DFT results

1. PbSn5SiO8 (Imm2): DFT (r2SCAN) mean Pb–neighbor distance (2 nearest neighbors) 2.237 Å